Computed values

MgTi2Fe8Ga in R3m by DFT-r2SCAN => density of electronic states at ε_F 0.58 per eV per atom
GaAu3Sc4 in R-3m by DFT-r2SCAN => mean Bader effective charge Q_B of Sc 1.61 e, mean Bader effective charge Q_B of Au -1.80 e, mean Bader effective charge Q_B of Ga -1.03 e
VPO4·H2O in C2/c by r2SCAN+U => average Bader volume of V 8.1 Å^3, average Bader volume of H 1.5 Å^3, average Bader volume of P 2.7 Å^3, average Bader volume of O 14.8 Å^3
Al6NiY in P4/mmm by DFT-r2SCAN => unscreened plasma energy of the conduction electrons 4.42 eV, smallest eigenvalue of the unscreened plasma frequency tensor 4.34 eV, first (lowest) plasmon energy 15.14 eV, α_s (opaque sample) 40 %, daylight transmittance of a 10 nm film 17 %, spectral width of the indefinite-permittivity range 0.00 eV
LaAlSi2 in P-3m1 by DFT-r2SCAN => average Bader volume of La 22.9 Å^3, average Bader volume of Al 8.5 Å^3, average Bader volume of Si 27.8 Å^3
IrV2Ta in P42/mmc by DFT-r2SCAN => unscreened plasma energy of the conduction electrons 3.72 eV, first (lowest) plasmon energy 10.60 eV, plasmonic figure of merit −ε′/ε″ at 633 nm 0.12, α_s (opaque sample) 34 %, daylight transmittance of a 10 nm film 11 %, spectral width of the indefinite-permittivity range 0.00 eV
InNi2Mg in P4/mmm by DFT-r2SCAN => electric field gradient (EFG) V_zz at magnesium nuclei -0.54 ×10²¹ V/m², electric field gradient asymmetry η at the magnesium nucleus 0.00, magnitude of the Mg quadrupole coupling constant 2.61 MHz, highest Mg NQR frequency 0.783 MHz, electric field gradient (EFG) V_zz at nickel nuclei 0.45 ×10²¹ V/m², electric field gradient asymmetry η at the nickel nucleus 0.79
Th2LiRb3S6 in C2/m by r2SCAN+rVV10 => energy above hull (E_hull) 21 meV/atom, cohesion energy 4.87 eV per atom, mass per unit volume 4.46 g/cc, energy of formation including the spin-orbit interaction -1.931 eV per atom
NiSbS in P213 by DFT-r2SCAN => plasma frequency ω_p 2.51 eV, Fermi-surface rms average of v_F 3.16 ×10⁵ m/s, ρ_0λ product 28.6 ×10⁻¹⁶ Ω m²
PdAs2O6 in Pmna by r2SCAN + SOC => SOC-induced valence-band spin splitting 0.00 meV, spin-splitting coefficient α_VB 0.00 eV Å, conduction-electron spin splitting 0.00 meV, k-linear conduction-band spin-splitting coefficient 0.00 eV Å
TaNb2Pd in P4mm by DFT-r2SCAN => real permittivity ε′ at 633 nm -7.7, optical dielectric constant (imaginary part, 633 nm) 32
IrZrYO6 in P-31c, iridium-193 Mössbauer spectra by DFT-r2SCAN => chemical isomer shift of Ir relative to iridium metal -0.18 mm/s